DFT results

When a polar o-phase (Pca21) ZrO2 (011) film with 6 layers of metal ions and vacuum on both sides (P along c, adsorption of 1 OH⁻ on the P+ surface and 1 H⁺ on the P− surface per 38 Å²) is calculated with HSE06 on r2SCAN+rVV10 geometries (remark: not checked against measurements; sensitive to the arrangement of H; the k-mesh can miss a band edge), the electron affinity χ of the positively poled surface, referenced to the bulk conduction band minimum is 2.53 eV and the χ (bulk CBM, P⁻ surface) is 1.36 eV.

We ran HISS on Pd on Si's site in α-quartz SiO2 in P3221 (net spin 2 μB at charge 0 and 1 μB at charge -1, in a metastable form at charge -1) (remark: the spin is unsure; a lower state was found) and found that its configuration-coordinate difference ΔQ between the q = 0 and q = -1 equilibrium geometries is 3.60 amu^½ Å and its ΔR_max between charge states 0 and -1 is 0.32 Å.

We ran DFT (r2SCAN) on a Zn atom (bonded to 4 O at 1.93 to 2.03 Å) (the lower in coupling of 2 such) in a-InGaZnO4 (sample 8, generated by quenching, no defect introduced) (remark: such values missed their lab check; a learned potential made the glass) and found that its QCC C_Q for Zn-67 is -14.0 MHz and its ηQ is 0.76.

When initially bare amorphous HfO2, after adsorbing 2.5 HF per nm² (1.20 nm² cell) is calculated with r2SCAN+rVV10 (remark: a rebuilt layer, which a real surface needn't reach; one patch of a glass that a learned potential made), the no. of broken back bonds (whole cell) is 4.

We ran ωB97M-V/SMD//B3LYP-D4 on the transformation of SiF3(N(SiH3)2) into SiF3Cl and SiH3(NHSiH3) by reaction with HCl under aqueous conditions (undissociated species, c = 1 mol/L, pure H2O as implicit solvent only) (remark: checked against only a few measurements) and found that its ΔG_rxn at 25 °C is -6.5 kJ/mol and its electronic energy change of the reaction is -0.8 kJ/mol.

When an unsaturated bond on a Si atom bonded to three N atoms, close to the interface of Si3N4 on the polar faces of GaN (5.1 Å into the amorphous Si3N4 from interface 2, the N face, (000-1), of GaN against Si3N4, total charge 0, reaction: among the atoms of Si-H + NH3, a step that breaks Si-H, Si-H and N-H and forms Si-H, Si-H and H-N) is calculated with HISS + transition-state theory with a kT/h prefactor (remark: one path at one site in one model; a more direct path may be much lower; not checked against measurements), the lg(kf/s⁻¹), ZPE-corrected, at 125 °C is -8.9, the lg(kf/s⁻¹), ZPE-corrected, at 400 °C is 0.3, the log10 of the backward rate constant in s⁻¹, including ZPE correction, at 125 °C is -8.9 and the log10 of the backward rate constant in s⁻¹, including ZPE correction, at 400 °C is 0.3.

When an isolated neutral Al–Ni atom pair (lowest electronic state found, unrestricted calculation) is calculated with scalar-relativistic r2SCAN (remark: spin-contaminated, so the true ground state's may differ), the number of unpaired electrons (nα − nβ) at r = 0.9 Å is 1.

When a Zn atom (neighbours O at 1.96, 1.99 and 2.01 Å; H at 1.75 Å; nearest metal Zn at 3.23 Å; 1.75 Å from the defect) at an O vacancy holding one H (charge +1; as H on metal; the missing O was bonded to 1 In, 1 Ga and 2 Zn; nearest metals Zn at 1.9 Å, In at 2.0 Å, Ga at 2.9 Å, Zn at 3.5 Å and Zn at 3.6 Å) in amorphous In-Ga-Zn oxide (In:Ga:Zn = 5:1:6) is calculated with DFT (r2SCAN) (remark: not checked against measurements; a learned potential made the glass; includes a lasting rearrangement of the glass; without the cell's charged background, about 0.2 eV higher per unit of positive charge; with the core hole its sign may differ), the initial-state Zn 1s binding energy relative to the average for zinc in the defect-free film is 0.43 eV and the initial-state chemical shift of the Zn 1s XPS binding energy from the same atom's defect-free value is 0.39 eV.